Simulation summary

Task: estimate the r2SCAN meta-GGA result for an extra Li atom in amorphous Si4O5N2 (charge 0, mean over cells' lowest sites) (remark: this method missed its lab check; a learned potential made the glass; charge or spin leaves the guest in some cells).
Answer: nearest-neighbor distance of Li 1.96 Å

Task: estimate the r2SCAN meta-GGA result for amorphous Al$_{2}$SiO$_{5}$ with one added Li atom (charge 0 e, most stable site in each amorphous cell, cell-averaged) (remark: this method missed its lab check; a learned potential made the glass; charge or spin leaves the guest in some cells).
Answer: nearest-neighbor distance of Li 1.96 Å

Task: estimate the r2SCAN meta-GGA result for amorphous ZrSiO$_{4}$ with one added Li atom (charge +1 e, most stable site in each amorphous cell, cell-averaged) (remark: this method missed its lab check; a learned potential made the glass).
Answer: nearest-neighbor distance of Li 1.96 Å

Task: estimate the r2SCAN meta-GGA result for Li solute atom at an Ti lattice site near the I2 SF on (0001) of titanium [#194] (remark: this method probably overstates the magnetism).
Answer: d$_{NN}$(Li), site closest to fault plane 2.931 Å, Li nearest-neighbour distance far from the fault plane 2.876 Å and ΔV$_{rel}$ at a site remote from the fault plane -1.7 Å3

Task: estimate the r2SCAN meta-GGA result for one additional Li atom in an H-free amorphous SiOC network with 9% C (charge +1 e, most stable site in each amorphous cell, cell-averaged) (remark: this method missed its lab check; the glass is a bond-switching model).
Answer: nearest-neighbor distance of Li 1.93 Å

Q: What does r2SCAN meta-GGA give for interstitial Li at the threading edge (a-type) dislocation in GaN [P63mc] (Burgers vector 1/3⟨11-20⟩, line along [0001], glide plane (1-100), core structure: 5/7 ring, one defect per 10.4 Å of line)?
A: The distance between lithium and its closest atom in the bulk, charge +1 is 1.95 Å and the Löwdin charge of Li in the bulk, charge state +1 is 0.83 e.

Task: estimate the r2SCAN meta-GGA result for an extra Li atom in hydrogenated amorphous carbon (a-C:H) with 36% H (charge 0, mean over cells' lowest sites) (remark: this method missed its lab check; the glass is a bond-switching model; charge or spin leaves the guest in some cells).
Answer: nearest-neighbor distance of Li 2.06 Å